Simulation summary

Formula	Space group	System	Theory	Remark	Result
amorphous oxide of Ga and Zn in the atomic ratio 5:1	-	Ga atom (neighbours O at 1.87, 1.88 and 1.90 Å; nearest metal Ga at 2.86 Å; 1.7 Å from the defect) with the most spin in its sphere at an O vacancy with one H 2.9 Å away (charge 0; as H on metal; the missing O was bonded to 3 Ga; the metals nearest to the vacant site are Ga at 1.7 Å, Ga at 1.8 Å, Ga at 2.2 Å, Ga at 3.4 Å and Ga at 3.4 Å)	DFT-r2SCAN	not checked against measurements; a learned potential made the glass; this method's Ga and In couplings were 30 to 70% too small in two measured radicals; the isotropic part lacks core polarization; this form is never the stable one in HSE06	Fermi contact term of the ⁶⁹Ga nucleus 2360 MHz; principal value of A(⁶⁹Ga) with the smallest magnitude 2289 MHz; intermediate-magnitude principal value of the ⁶⁹Ga hyperfine tensor 2293 MHz; largest-magnitude principal value of the ⁶⁹Ga hyperfine tensor 2499 MHz
amorphous-phase La$_{2}$Si$_{2}$O$_{7}$	-	reaction Si-O + H2S → Si-SH + H-O of one molecule with one Si-O bond, at one 1.61 Å bond picked for a low transition state, with the attacked Si bonded to 4 O, and the leaving O to 1 Si and 2 La at angles of 99° and 109° to the bond, at the transition state	r2SCAN+rVV10	a learned potential made the glass; other bonds change too; the attacked bond doesn't fully break	Bader charge on the attacked Si atom 3.21 e; leaving O Bader charge -1.47 e; AIM charge on the sulfur atom from the reactant molecule -0.45 e; q$_{Bader}$(transferred H) 0.40 e
diamond (C)	-	$\mathrm{Se_{C}}$ center, charge +1, spin 1/2, about Cs symmetry, nucleus: C with 3 C at 1.50 to 1.53 Å and 1 Se at 1.79 Å, 1.79 Å from the atom with the most spin	DD-PBE0 on HSE06 geometries	-	A$_{iso}$(¹³C) 65.8 MHz; axial component b of the carbon-13 hyperfine tensor (A∥ = a + 2b) 11.9 MHz; Voronoi atomic spin population ρ 0.103 electrons
attack of aqueous F⁻, accompanied by NH$_{4}$⁺, that breaks the Si–Si bond of the Si cluster model SiH(OH)$_{2}$-SiH$_{3}$	-	associative route in 1 M pre-associated etchant with 3 extra explicit solvent waters, an alternative to the lowest-lying route located	PBE0-D3(BJ)/SMD//B3LYP-D4	this method missed its lab check	Gibbs free energy barrier at 25 °C (largest rise from the reactants or any preceding minimum) 56.8 kJ/mol
bare α-Al$_{2}$O$_{3}$ (1$\bar{1}$02) substrate	-	N atom (bonded to 2 H and C, and to Al of the surface; donating an H bond to O) of intact adsorbed aniline, adsorbed at a surface density of 0.82 × 10¹⁴ per cm²	r2SCAN on r2SCAN+rVV10 geometries	-	initial-state Bader charge of N (no core hole) -1.38 e; final-state Bader charge of N, including the core-hole charge -1.32 e; Bader electrons gained by the adsorbate upon core-hole creation (overestimates the charge transfer) 0.15
phosphorus on Ru sites in the RuAl(110) / Ta-terminated WC-type TaN(0001) coincidence interface	-	1 solute per 1.51 nm², 6:10 surface unit cell match, twist angle 24.7°, TaN strain 1.6% and -0.5%	DFT-r2SCAN	not checked against measurements; an idealized interface, with no sites tried inside the TaN; a lower, rearranged form isn't counted	lowest segregation energy, referenced to a substitutional site in bulk RuAl (negative values favour segregation) -0.79 eV
cubic Y$_{2}$O$_{3}$	Ia$\bar{3}$, No. 206	$\mathrm{Sc_{Y}}$ center, charge 0, on the Y site with 6 O at 2.28 Å, atom: O with 1 Sc at 2.18 Å and 3 Y at 2.26 to 2.33 Å, 2.2 Å from the defect	PBEsol ΔSCF on r2SCAN geometries	such values missed their lab check	ΔE$_{B}$(O 1s) relative to the perfect crystal -0.06 eV
amorphous mixed oxide of indium, gallium and zinc in the atomic proportions 2:1:3	-	H atom (of a hydroxyl; nearest O at 0.996 and 1.63 Å; its O has Ga at 1.87 Å (which has 4 O), In at 2.17 Å (5 O)) at an O vacancy holding two H (charge +2; as one H on metal and a hydroxyl; the missing O was bonded to 1 Ga and 3 Zn; nearest metals Zn at 1.9 Å, Zn at 2.0 Å, Zn at 2.3 Å, Ga at 3.1 Å and Zn at 3.4 Å)	HSE06 on r2SCAN geometries	such values missed their lab check, which had only other elements; a learned potential made the glass	C_Q(²H) 0.200 MHz; asymmetry η$_{Q}$ of the quadrupole coupling tensor 0.08
polar orthorhombic ZrO$_{2}$ (space group Pca2₁)	-	(011) film, -1% epitaxial strain	r2SCAN+rVV10	-	mean atomic charge of O from Bader analysis -1.34 e
H-terminated Si(100)-(2×1) with one H per dimer atom	-	reaction Si-H* + VCl4 → Si-VCl3* + HCl (ligand exchange on a hydrogen-ended surface), 1.18 nm² surface cell	transition-state theory on HSE06-D3(BJ)//r2SCAN+rVV10	not checked against measurements	decadic logarithm of the rate per available site in 1/s, from the gas phase over the barrier, at 1 Torr and 100 °C -7.5; decadic logarithm of the rate per available site in 1/s, from the gas phase over the barrier, at 1 Torr and 200 °C -5.7; decadic logarithm of the rate per available site in 1/s, from the gas phase over the barrier, at 1 Torr and 300 °C -4.5; decadic logarithm of the rate per available site in 1/s, from the gas phase over the barrier, at 1 Torr and 400 °C -3.6; log10 k$_{ads}$→TS (k in s⁻¹) at 100 °C -2.1; log10 k$_{ads}$→TS (k in s⁻¹) at 200 °C 0.9
Ge–Ge bond rupture on HF$_{2}$⁻ attack in aqueous medium (germanium represented by the cluster GeH$_{2}$(GeH$_{3}$)–GeH$_{3}$)	-	no further explicit waters, etchant at 1 mol/L, direct path with no adduct	ωB97M-V/SMD//B3LYP-D4	this method missed its lab check; with so few waters the barrier may be far off; ωB97M-V's barriers for Ge and SiGe are far above those from measured etch rates	contribution of the gas-phase electronic energy to Δ‡G at T = 25 °C -11.1 kJ/mol; implicit solvation term in ΔG‡ (25 °C) 106.0 kJ/mol; contribution of the zero-point energy change to the free energy of activation at 25 °C 2.0 kJ/mol; ΔH‡_thermal (25 °C, excl. ZPE) 3.9 kJ/mol; -TΔS term in the Gibbs free energy barrier at 25 °C 30.9 kJ/mol
BN	F-43m	N on B's site, charge -1, spin 1/2, about Cs symmetry, nucleus: B with 4 N at 1.51 to 1.59 Å, 1.51 Å from the atom with the most spin	DFT-HSE06	-	nuclear quadrupole coupling constant of ¹¹B -0.83 MHz; asymmetry of the EFG tensor 0.14; Voronoi atomic spin population ρ -0.004 electrons; net s-electron spin within the atom's projector augmented-wave sphere -0.001 electrons; atomic p spin population ρ$_{p}$ (PAW sphere) -0.006 electrons
hexagonal La2O3	P-3m1	Ni on La's site, net spin 4 μB at charge +1 and 3 μB at charge 0	HISS	the same atoms are lower as another defect; such values missed their lab check	E$_{em}$ for electron capture at q = +1 (vertical, if radiative) 3.39 eV; vertical photoionisation energy for electron release from charge state 0 5.78 eV
gaseous Ti(CH2SiMe3)Cl3	-	name: trichloro(trimethylsilylmethyl)titanium	binary-encounter-Bethe (BEB) theory on G0W0 levels//ωB97X-D3(BJ)	not checked against measurements	rate coefficient for ionization by electron impact (Maxwell–Boltzmann distribution, k_BT_e = 2 eV) 5.3e-16 m³/s; rate coefficient for ionization by electron impact (Maxwell–Boltzmann distribution, k_BT_e = 3 eV) 5.2e-15 m³/s; rate coefficient for ionization by electron impact (Maxwell–Boltzmann distribution, k_BT_e = 5 eV) 3.8e-14 m³/s; rate coefficient for ionization by electron impact (Maxwell–Boltzmann distribution, k_BT_e = 10 eV) 2.1e-13 m³/s
reaction SiH$_{3}$Cl* → SiH$_{3}$* + Cl* on Si-terminated Mo$_{3}$Si(110) precovered with 3.7 N(CH$_{3}$)$_{2}$ per nm²	-	surface cell area 1.35 nm²	r2SCAN+rVV10//rev-vdW-DF2	not checked against measurements; an adsorbed state may be short-lived; the layer rearranges into a higher form than its reference, and a lower one may exist; the search may have missed a lower arrangement of the layer	ΔE$_{rxn}$ (species adsorbed separately) 0.35 eV
sublimation 1/2 Ti2(dmae)4(C2H4O2)2(s) → TiC10H24N2O4(g) (C2H4O2 has SMILES [O-]CC[O-])	-	P$\bar{1}$ molecular crystal with 1 formula unit in the primitive unit cell	r2SCAN-D4//rev-vdW-DF2	the same calculation in rev-vdW-DF2 missed its lab check on differences between like compounds	electronic energy change on sublimation (no vibrational terms) 130.9 kJ/mol; Δ$_{sub}$H at 298 K 127.1 kJ/mol